Formula; Space group; Method; Remark; Maximum zone-center phonon frequency (no LO-TO splitting) [1/cm]
Cs4MoO5; I4, no. 79; r2SCAN; without LO-TO splitting; 803
LaTe2O5Cl; Amm2, no. 38; r²SCAN+rVV10; without LO-TO splitting; 690
RbNbWO6; P212121; r2SCAN; without LO-TO splitting; 993
LuGeF7; P2_12_12_1, no. 19; r2SCAN; without LO-TO splitting; 677
LaAgCdAs2; P3m1; r²SCAN+rVV10; without LO-TO splitting; 185
Al2VO4(PO4); P-4, no. 81; r2SCAN; without LO-TO splitting; 1168
NaSeO2F; Cc, no. 9; r2SCAN; without LO-TO splitting; 906
KNa2BN2; I4/mmm, no. 139; r2SCAN; without LO-TO splitting; 1690